According to r2SCAN, hexagonal Zr₃B₄C (P6₃/mmc, No. 194) has a ρ_calc of 6.21 g/cm^3, an E_compound − E_competing phases of 30 meV per atom, an E_coh per atom of 7.20 eV per atom and a Fermi-level density of states of 0.11 per eV per atom.
According to r2SCAN+rVV10, monoclinic Mg(ClO₂)₂ (C2/c, No. 15) (remark: without LO-TO splitting) has a highest optical phonon frequency at Γ of 948 1/cm.